Task: estimate the DFT-HSE06 result for V_O in amorphous Ga-Zn-O (Ga:Zn = 2:1 at. ratio) (Fermi energy at E_C, chemical potential set by ½O₂) (remark: a learned potential made the glass; not checked against measurements).
Answer: standard deviation among samples of the sum E_f(most stable site) + long-range E_m, charge +2 0.15 eV

Task: estimate the DFT-r2SCAN result for V_O in amorphous In-Ga-O (In:Ga = 1:5 at. ratio) (Fermi energy at E_C, chemical potential set by ½O₂) (remark: a learned potential made the glass; not checked against measurements).
Answer: standard deviation among samples of the sum E_f(most stable site) + long-range E_m, charge +2 0.17 eV

Task: estimate the DFT-HSE06 result for an O vacancy in amorphous InGaZnO4 of low density (5.24 g/cm³) (Fermi level at the conduction band minimum, against ½O2) (remark: a learned potential made the glass; not checked against measurements).
Answer: standard deviation among samples of the sum E_f(most stable site) + long-range E_m, charge +2 0.28 eV

Q: What does DFT-r2SCAN give for O-vacancy defect in a-In-Ga-Zn-O of metal composition In:Ga:Zn = 2:1:3 (atomic) (Fermi energy at E_C, chemical potential set by ½O₂) (remark: a learned potential made the glass; not checked against measurements)?
A: The standard deviation among samples of the sum E_f(most stable site) + long-range E_m, charge +2 is 0.26 eV.